Relaxed structures from a DFT study of Ta on Si's site at the 90° Shockley partial in Si (Fd-3m)

They can include metastable forms and reference structures, such as a clean host or a free molecule. Learned potentials proposed many of the starting structures, and made any amorphous part.

The defect in the dipole's cell (Si575Ta, charge +1), relaxed in r2SCAN:
576
Lattice="18.8602 -18.9094 0.0129 21.0645 18.9094 -0.0214 0 0 15.3992" pbc="T T T"
Si 19.637 -16.15 0.033
Si 21.826 -15.35 0.028
Si 15.06 -12.997 0.025
Si 21.733 -12.994 0.018
Si 17.287 -12.206 0.025
Si 23.918 -12.169 0.012
Si 10.55 -9.857 0.024
Si 17.258 -9.838 0.016
Si 23.889 -9.83 0.004
Si 19.485 -9.054 0.011
Si 19.518 -6.692 0.007
Si 28.314 -5.981 -0.002
Si 8.259 -5.881 0.015
Si 15.072 -5.892 0.005
Si 21.747 -5.902 0
Si 34.81 -3.631 0.03
Si 8.184 -3.509 0.005
Si 15.17 -3.527 0.002
Si 30.484 -2.931 0.041
Si 3.677 -2.758 0.031
Si 17.445 -2.754 -0.001
Si 17.745 -0.405 0.007
Si 36.638 -0.445 0.041
Si 20.263 2.748 -0.003
Si 33.984 2.718 0.037
Si 7.339 2.79 0.005
Si 13.745 2.894 0.013
Si 29.329 3.445 0.036
Si 22.513 3.544 -0.005
Si 36.214 3.542 0.019
Si 15.955 3.604 0.001
Si 29.362 5.842 0.02
Si 16.016 5.939 0.004
Si 22.618 5.902 -0.003
Si 18.226 6.709 -0.001
Si 24.862 6.678 0
Si 31.61 6.651 0.014
Si 24.893 9.045 0.003
Si 18.247 9.056 0.005
Si 13.845 9.819 0.023
Si 20.455 9.847 0
Si 27.128 9.829 0.015
Si 13.821 12.153 0.045
Si 20.422 12.203 0.006
Si 27.103 12.205 0.007
Si 16.011 12.939 0.006
Si 22.63 12.993 0.003
Si 22.534 15.351 0.009
Si 18.106 16.115 0.02
Si 3.345 -0.399 0.096
Si 1.079 0.397 0.053
Si 7.629 0.427 0.08
Si 34.38 0.358 0.059
Si 13.35 0.612 0.26
Ta 31.734 -0.78 0.369
Si 11.137 0.616 1.256
Si 11.72 -3.422 1.808
Si 27.755 -0.451 1.819
Si 23.336 0.388 1.843
Si 10.578 2.867 1.759
Si 18.422 -12.985 1.947
Si 25.025 -12.957 1.923
Si 20.63 -12.197 1.94
Si 13.896 -9.852 1.936
Si 20.597 -9.84 1.933
Si 27.19 -9.815 1.899
Si 16.136 -9.056 1.943
Si 29.411 -9.087 1.916
Si 9.431 -9.037 1.949
Si 22.805 -9.043 1.93
Si 29.404 -6.762 1.918
Si 16.169 -6.68 1.941
Si 22.834 -6.692 1.924
Si 9.435 -6.632 1.936
Si 18.417 -5.904 1.933
Si 25.051 -5.913 1.912
Si 11.687 -5.82 1.873
Si 25.146 -3.56 1.907
Si 18.522 -3.54 1.933
Si 27.367 -2.788 1.934
Si 14.058 -2.699 1.907
Si 20.775 -2.749 1.919
Si 21.059 -0.399 1.9
Si 37.699 0.409 1.948
Si 23.628 2.738 1.903
Si 4.074 2.762 1.943
Si 16.968 2.756 1.93
Si 19.195 3.547 1.925
Si 25.922 3.486 1.897
Si 6.227 3.609 1.909
Si 12.712 3.729 1.918
Si 32.732 5.814 1.938
Si 19.298 5.902 1.924
Si 25.991 5.864 1.911
Si 12.734 6.036 1.925
Si 14.949 6.737 1.929
Si 21.522 6.697 1.922
Si 8.344 6.77 1.859
Si 28.268 9.031 1.938
Si 14.952 9.064 1.941
Si 21.556 9.056 1.927
Si 17.151 9.845 1.93
Si 23.78 9.846 1.926
Si 17.117 12.188 1.938
Si 23.755 12.21 1.931
Si 19.309 12.984 1.935
Si 25.978 13.009 1.932
Si 19.216 15.334 1.946
Si 21.398 16.144 1.934
Si 21.074 18.502 1.942
Si 16.32 -16.139 1.961
Si 18.524 -15.342 1.958
Si 13.904 -12.243 1.951
Si 31.587 -5.952 1.981
Si 31.546 -3.593 2.049
Si 4.832 -3.534 1.959
Si 33.758 -2.849 1.971
Si 7.055 -2.705 1.963
Si 14.531 -0.372 2.006
Si 4.476 0.415 2.015
Si 16.75 0.402 1.954
Si 30.441 2.582 1.961
Si 32.742 3.401 1.956
Si 28.25 6.63 1.957
Si 33.473 -0.513 2.114
Si 6.789 -0.339 2.115
Si 30.064 0.186 2.156
Si 11.232 -0.34 3.465
Si 26.591 0.346 3.702
Si 9.468 3.682 3.695
Si 26.09 -9.071 3.832
Si 26.094 -6.744 3.838
Si 12.793 -6.628 3.828
Si 28.309 -6.042 3.842
Si 21.75 -5.9 3.847
Si 28.339 -3.737 3.842
Si 21.857 -3.546 3.838
Si 24.086 -2.757 3.827
Si 10.658 -2.647 3.756
Si 24.349 -0.408 3.782
Si 20.276 2.749 3.844
Si 27.009 2.679 3.842
Si 13.685 2.782 3.823
Si 22.528 3.539 3.829
Si 22.63 5.903 3.839
Si 9.45 6.007 3.76
Si 18.207 6.688 3.847
Si 24.877 6.682 3.833
Si 11.642 6.773 3.845
Si 11.637 9.094 3.849
Si 24.911 9.059 3.843
Si 19.645 -16.143 3.885
Si 21.831 -15.341 3.879
Si 15.081 -12.984 3.873
Si 21.733 -12.99 3.866
Si 17.302 -12.197 3.872
Si 23.926 -12.194 3.857
Si 10.548 -9.867 3.868
Si 23.89 -9.851 3.851
Si 17.269 -9.835 3.863
Si 19.494 -9.052 3.858
Si 12.777 -9.027 3.852
Si 19.526 -6.694 3.853
Si 15.056 -5.867 3.864
Si 8.321 -5.8 3.869
Si 34.819 -3.616 3.917
Si 15.13 -3.49 3.867
Si 8.309 -3.385 3.861
Si 3.654 -2.763 3.875
Si 17.424 -2.741 3.859
Si 3.328 -0.404 3.884
Si 17.729 -0.393 3.912
Si 36.705 -0.406 3.897
Si 1.093 0.407 3.871
Si 13.431 0.425 3.898
Si 20.002 0.397 3.856
Si 34.483 0.436 3.949
Si 34.017 2.763 3.874
Si 7.293 2.893 3.86
Si 29.354 3.365 3.925
Si 15.902 3.553 3.85
Si 36.238 3.565 3.862
Si 29.372 5.787 3.888
Si 15.993 5.905 3.852
Si 31.609 6.637 3.863
Si 18.237 9.038 3.851
Si 13.847 9.837 3.858
Si 20.445 9.836 3.853
Si 27.149 9.861 3.853
Si 13.829 12.17 3.88
Si 20.414 12.192 3.859
Si 27.146 12.254 3.851
Si 16.021 12.953 3.872
Si 22.619 12.986 3.854
Si 22.519 15.343 3.858
Si 18.114 16.141 3.872
Si 30.465 -2.86 4.022
Si 7.697 0.603 4.131
Si 29.954 -0.598 4.474
Si 9.903 0.606 5.127
Si 27.739 -0.606 5.486
Si 10.444 2.85 5.628
Si 11.709 -3.432 5.741
Si 27.314 -2.884 5.743
Si 23.331 0.399 5.729
Si 25.888 3.518 5.747
Si 12.658 3.583 5.75
Si 8.356 6.746 5.71
Si 16.315 -16.139 5.819
Si 18.52 -15.345 5.813
Si 18.42 -12.987 5.801
Si 25.021 -12.945 5.796
Si 13.945 -12.196 5.796
Si 20.628 -12.201 5.794
Si 13.917 -9.822 5.777
Si 20.591 -9.846 5.786
Si 27.193 -9.83 5.752
Si 22.799 -9.055 5.776
Si 29.399 -9.067 5.785
Si 9.429 -9.045 5.792
Si 16.153 -9.041 5.785
Si 16.183 -6.675 5.778
Si 22.821 -6.709 5.773
Si 29.398 -6.745 5.789
Si 9.433 -6.643 5.79
Si 31.603 -6.001 5.831
Si 18.428 -5.901 5.776
Si 25.033 -5.938 5.762
Si 11.68 -5.829 5.766
Si 25.103 -3.601 5.758
Si 4.815 -3.548 5.791
Si 18.537 -3.543 5.771
Si 33.711 -2.795 5.816
Si 7.025 -2.706 5.778
Si 14.019 -2.694 5.815
Si 20.789 -2.748 5.764
Si 21.084 -0.4 5.766
Si 33.45 -0.431 5.829
Si 4.306 0.408 5.841
Si 16.594 0.406 5.836
Si 37.772 0.418 5.809
Si 16.957 2.748 5.775
Si 23.611 2.749 5.758
Si 4.075 2.773 5.793
Si 19.191 3.539 5.765
Si 32.86 3.526 5.817
Si 6.234 3.629 5.805
Si 12.702 5.928 5.755
Si 19.296 5.898 5.77
Si 25.978 5.885 5.762
Si 32.786 5.896 5.789
Si 28.236 6.647 5.783
Si 14.912 6.702 5.772
Si 21.523 6.687 5.765
Si 14.931 9.046 5.782
Si 21.555 9.048 5.773
Si 28.262 9.04 5.776
Si 17.143 9.816 5.776
Si 23.78 9.834 5.77
Si 17.122 12.157 5.784
Si 23.75 12.2 5.775
Si 19.308 12.983 5.785
Si 25.969 12.998 5.773
Si 19.22 15.338 5.795
Si 21.407 16.146 5.789
Si 21.147 18.513 5.802
Si 31.583 -3.681 5.887
Si 6.519 -0.373 5.893
Si 14.27 -0.334 5.942
Si 30.646 2.673 5.867
Si 31.25 0.369 6.154
Si 9.808 -0.373 7.314
Si 26.774 0.335 7.489
Si 10.407 -2.68 7.599
Si 24.455 -0.409 7.611
Si 27.024 2.694 7.642
Si 9.463 3.673 7.587
Si 9.44 5.995 7.637
Si 19.644 -16.146 7.741
Si 21.831 -15.345 7.732
Si 15.074 -12.987 7.728
Si 21.739 -12.988 7.72
Si 17.295 -12.196 7.726
Si 23.924 -12.161 7.713
Si 10.549 -9.855 7.721
Si 17.264 -9.831 7.716
Si 23.898 -9.82 7.704
Si 12.785 -9.046 7.703
Si 19.49 -9.048 7.711
Si 26.105 -9.041 7.677
Si 12.815 -6.661 7.678
Si 19.521 -6.688 7.706
Si 26.126 -6.701 7.687
Si 8.258 -5.88 7.713
Si 15.071 -5.892 7.705
Si 21.749 -5.899 7.698
Si 28.338 -5.935 7.707
Si 28.383 -3.59 7.708
Si 34.814 -3.637 7.711
Si 8.183 -3.508 7.704
Si 15.17 -3.526 7.7
Si 21.857 -3.541 7.694
Si 3.678 -2.757 7.735
Si 17.445 -2.753 7.695
Si 24.093 -2.751 7.679
Si 17.749 -0.404 7.7
Si 36.729 -0.41 7.726
Si 19.991 0.398 7.673
Si 34.521 0.379 7.719
Si 20.264 2.748 7.691
Si 34.02 2.716 7.743
Si 7.337 2.789 7.706
Si 13.745 2.893 7.71
Si 29.33 3.438 7.711
Si 22.514 3.542 7.683
Si 15.955 3.604 7.695
Si 36.228 3.559 7.73
Si 29.362 5.835 7.706
Si 16.015 5.94 7.695
Si 22.619 5.9 7.692
Si 11.645 6.735 7.676
Si 18.226 6.709 7.697
Si 24.863 6.676 7.689
Si 31.607 6.654 7.706
Si 24.893 9.044 7.697
Si 11.642 9.057 7.68
Si 18.248 9.056 7.704
Si 13.848 9.818 7.715
Si 20.456 9.846 7.7
Si 27.127 9.829 7.701
Si 13.828 12.15 7.743
Si 20.423 12.202 7.708
Si 27.102 12.206 7.699
Si 16.02 12.937 7.7
Si 22.631 12.993 7.705
Si 22.535 15.351 7.714
Si 18.107 16.135 7.716
Si 30.594 -2.86 7.844
Si 3.355 -0.398 7.814
Si 1.096 0.402 7.788
Si 7.623 0.427 7.782
Si 13.351 0.611 7.958
Si 31.133 -0.616 8.337
Si 11.137 0.614 8.953
Si 33.299 -0.614 9.441
Si 11.721 -3.42 9.507
Si 27.585 -0.426 9.537
Si 23.32 0.392 9.537
Si 10.579 2.864 9.458
Si 18.42 -12.988 9.649
Si 25.022 -12.962 9.623
Si 13.895 -12.249 9.648
Si 20.628 -12.198 9.642
Si 13.892 -9.856 9.635
Si 20.595 -9.842 9.633
Si 27.183 -9.826 9.598
Si 16.132 -9.059 9.642
Si 29.402 -9.106 9.614
Si 9.429 -9.032 9.645
Si 22.804 -9.043 9.63
Si 29.396 -6.788 9.614
Si 16.167 -6.682 9.64
Si 22.831 -6.693 9.622
Si 9.435 -6.63 9.634
Si 18.414 -5.905 9.632
Si 25.046 -5.912 9.61
Si 11.688 -5.818 9.571
Si 25.137 -3.56 9.609
Si 18.518 -3.541 9.631
Si 33.741 -2.901 9.649
Si 27.353 -2.786 9.63
Si 14.06 -2.698 9.605
Si 20.769 -2.75 9.614
Si 21.049 -0.398 9.597
Si 23.617 2.742 9.599
Si 4.074 2.76 9.647
Si 16.97 2.758 9.627
Si 32.723 3.394 9.643
Si 19.198 3.546 9.622
Si 25.905 3.497 9.586
Si 6.226 3.605 9.611
Si 12.713 3.726 9.616
Si 32.718 5.811 9.629
Si 19.298 5.901 9.623
Si 25.984 5.873 9.606
Si 12.736 6.032 9.622
Si 14.952 6.727 9.623
Si 21.524 6.694 9.619
Si 28.239 6.653 9.632
Si 8.34 6.762 9.558
Si 28.262 9.046 9.626
Si 14.958 9.051 9.63
Si 21.556 9.054 9.626
Si 17.152 9.844 9.63
Si 23.781 9.843 9.624
Si 17.118 12.188 9.637
Si 23.755 12.208 9.631
Si 19.308 12.987 9.635
Si 25.979 13.005 9.63
Si 19.207 15.338 9.64
Si 21.392 16.143 9.639
Si 16.319 -16.145 9.669
Si 18.522 -15.344 9.663
Si 31.589 -6.029 9.702
Si 4.832 -3.537 9.66
Si 7.056 -2.707 9.665
Si 14.536 -0.371 9.704
Si 4.477 0.413 9.731
Si 16.756 0.403 9.65
Si 37.678 0.401 9.689
Si 30.372 2.659 9.698
Si 21.061 18.5 9.673
Si 31.574 -3.707 9.771
Si 6.79 -0.341 9.822
Si 29.774 0.355 9.944
Si 11.236 -0.341 11.163
Si 26.503 0.378 11.437
Si 9.468 3.677 11.394
Si 26.085 -9.076 11.529
Si 26.086 -6.748 11.534
Si 12.793 -6.625 11.527
Si 28.302 -6.051 11.532
Si 21.741 -5.906 11.545
Si 28.328 -3.742 11.533
Si 21.841 -3.55 11.536
Si 24.064 -2.758 11.523
Si 10.66 -2.646 11.456
Si 24.288 -0.403 11.501
Si 34.162 0.334 11.49
Si 20.275 2.749 11.545
Si 26.965 2.71 11.549
Si 13.688 2.782 11.523
Si 22.526 3.54 11.531
Si 22.629 5.904 11.54
Si 9.448 6 11.459
Si 18.209 6.688 11.548
Si 24.875 6.684 11.535
Si 11.641 6.762 11.544
Si 11.636 9.079 11.545
Si 24.91 9.059 11.544
Si 19.641 -16.148 11.588
Si 21.828 -15.345 11.582
Si 15.056 -13.012 11.57
Si 21.73 -12.994 11.567
Si 17.282 -12.216 11.57
Si 23.923 -12.198 11.557
Si 10.547 -9.86 11.566
Si 23.886 -9.855 11.55
Si 17.258 -9.85 11.562
Si 19.484 -9.062 11.557
Si 12.776 -9.024 11.551
Si 19.517 -6.701 11.551
Si 15.056 -5.866 11.563
Si 8.322 -5.801 11.569
Si 34.81 -3.618 11.596
Si 15.13 -3.489 11.567
Si 8.31 -3.387 11.561
Si 3.652 -2.768 11.578
Si 17.425 -2.74 11.559
Si 3.318 -0.41 11.597
Si 17.73 -0.391 11.613
Si 36.508 -0.426 11.561
Si 1.076 0.4 11.592
Si 13.435 0.426 11.597
Si 20.003 0.397 11.56
Si 33.964 2.711 11.554
Si 7.295 2.889 11.561
Si 29.279 3.483 11.606
Si 36.198 3.528 11.557
Si 15.905 3.553 11.55
Si 15.994 5.905 11.553
Si 29.34 5.865 11.584
Si 31.602 6.647 11.557
Si 18.236 9.038 11.552
Si 13.858 9.788 11.56
Si 20.445 9.835 11.552
Si 27.149 9.862 11.552
Si 13.845 12.103 11.577
Si 20.412 12.192 11.558
Si 27.146 12.254 11.551
Si 16.013 12.947 11.572
Si 22.619 12.983 11.555
Si 22.516 15.34 11.559
Si 18.097 16.144 11.567
Si 30.469 -2.889 11.702
Si 7.705 0.6 11.833
Si 29.874 -0.633 12.111
Si 9.909 0.606 12.828
Si 27.684 -0.618 13.175
Si 10.446 2.85 13.328
Si 27.186 -9.842 13.449
Si 11.711 -3.431 13.441
Si 27.274 -2.902 13.419
Si 8.353 6.737 13.408
Si 16.287 -16.158 13.509
Si 18.499 -15.361 13.508
Si 18.406 -13.001 13.498
Si 25.018 -12.95 13.495
Si 13.935 -12.202 13.492
Si 20.616 -12.212 13.493
Si 20.582 -9.856 13.485
Si 13.913 -9.825 13.476
Si 22.79 -9.065 13.474
Si 29.392 -9.088 13.48
Si 9.429 -9.043 13.494
Si 16.149 -9.046 13.484
Si 29.383 -6.77 13.477
Si 16.181 -6.678 13.478
Si 22.808 -6.718 13.47
Si 9.434 -6.642 13.491
Si 31.599 -6.072 13.505
Si 25.019 -5.951 13.457
Si 18.426 -5.904 13.476
Si 11.681 -5.828 13.466
Si 4.817 -3.552 13.491
Si 25.068 -3.614 13.45
Si 18.534 -3.545 13.472
Si 33.686 -2.839 13.525
Si 7.026 -2.709 13.478
Si 14.02 -2.693 13.516
Si 20.784 -2.75 13.468
Si 33.287 -0.479 13.55
Si 21.073 -0.401 13.48
Si 4.316 0.406 13.538
Si 16.594 0.408 13.538
Si 23.315 0.403 13.459
Si 37.63 0.386 13.481
Si 16.957 2.75 13.478
Si 4.076 2.769 13.492
Si 23.601 2.753 13.467
Si 30.569 2.808 13.505
Si 19.192 3.539 13.468
Si 25.873 3.529 13.467
Si 32.838 3.522 13.495
Si 6.234 3.625 13.504
Si 12.66 3.582 13.45
Si 12.703 5.926 13.456
Si 19.296 5.898 13.471
Si 25.972 5.895 13.471
Si 32.775 5.897 13.485
Si 14.916 6.693 13.479
Si 21.524 6.687 13.467
Si 28.226 6.67 13.502
Si 14.935 9.033 13.494
Si 21.555 9.048 13.474
Si 28.257 9.055 13.486
Si 17.141 9.817 13.479
Si 23.781 9.833 13.472
Si 17.116 12.161 13.485
Si 23.75 12.198 13.475
Si 19.302 12.983 13.483
Si 25.971 12.993 13.476
Si 19.213 15.34 13.485
Si 21.398 16.145 13.487
Si 21.062 18.503 13.492
Si 31.571 -3.766 13.558
Si 6.525 -0.375 13.592
Si 14.27 -0.332 13.643
Si 30.931 0.506 13.816
Si 9.813 -0.373 15.013
Si 26.814 0.32 15.217
Si 10.408 -2.68 15.299
Si 24.477 -0.412 15.322
Si 27.03 2.687 15.346
Si 9.464 3.674 15.287
Si 9.44 5.996 15.337
Si 26.095 -9.059 15.375
Si 12.786 -9.046 15.403
Si 12.815 -6.661 15.377
Si 26.102 -6.724 15.383
Si 28.293 -3.651 15.388
Si 21.855 -3.542 15.396
Si 24.092 -2.752 15.382
Si 19.985 0.399 15.384
Si 11.645 6.736 15.377
Si 11.64 9.058 15.381
